First-principles data

Within GGA-PBEsol, Ga2Si2O7 (space group P21/c) is found to have a lowest optical phonon at the zone centre (negative if imaginary) of 96.40 cm⁻¹.
LiFeCl4 (space group I-4) was studied in GGA-PBEsol, where its lowest optical phonon at the zone centre (negative if imaginary) equals 48.84 cm⁻¹.
Within MACE-MPA-0 (machine-learned potential), Br6 Cs2 Mn1 (space group Fm3̄m) is found to have a lowest optical phonon at the zone centre (negative if imaginary) of 38.20 cm⁻¹.
Mn1 Rh1 Zr2 (space group P4/mmm) was studied in GGA-PBEsol, where its lowest optical phonon at the zone centre (negative if imaginary) equals 104.7 cm⁻¹.
Ti2MnFe (space group P4/mmm) was studied in SevenNet-0 (machine-learned potential), where its lowest optical phonon at the zone centre (negative if imaginary) equals 137.0 cm⁻¹.
Ag3GeS4 (space group Pmn21) was studied in PET-MAD-S 1.6 (machine-learned potential), where its lowest optical phonon at the zone centre (negative if imaginary) equals 23.71 cm⁻¹.
Hg1 S3 Zn2 (space group P3m1) was studied in PET-OMat-S+D3(BJ) (machine-learned potential), where its lowest optical phonon at the zone centre (negative if imaginary) equals 33.78 cm⁻¹.
Within GGA-PBEsol, Al1 C1 Cr1 Zr1 (space group P6̄m2) is found to have a lowest optical phonon at the zone centre (negative if imaginary) of 74.59 cm⁻¹.